Computed values

## Dy2Fe17N3 (R-3m)
r²SCAN results
mean atomic volume: 12.4 Å³ per atom

## Au2ZnGa2 (P-3m1)
r²SCAN results
mean atomic volume: 17.8 Å³ per atom

## MnNiIrGa (I-4m2)
r²SCAN results
mean atomic volume: 13.0 Å³ per atom

## KVO2Cl (P21/m)
r2SCAN+U results
mean atomic volume: 21.1 Å³ per atom

## Sr4GeP4 (P42/nmc)
r2SCAN+rVV10 results
mean atomic volume: 27.0 Å³ per atom

## TaNi12Si3 (P4/mmm)
r²SCAN results
mean atomic volume: 10.8 Å³ per atom

## YRh2Ga5 (Immm)
r²SCAN results
mean atomic volume: 17.3 Å³ per atom

## CrCoIr2 (Pmm2)
r²SCAN results
mean atomic volume: 13.0 Å³ per atom

## K2SeCl8 (C2/m)
r2SCAN+rVV10 results
mean atomic volume: 28.7 Å³ per atom

## Tl5GaBr6 (C2/m)
r2SCAN+rVV10 results
mean atomic volume: 34.9 Å³ per atom

## CaLaN4 (C2)
r²SCAN results
mean atomic volume: 13.9 Å³ per atom

## FrNaTe (P4/nmm)
r2SCAN+rVV10 results
mean atomic volume: 40.6 Å³ per atom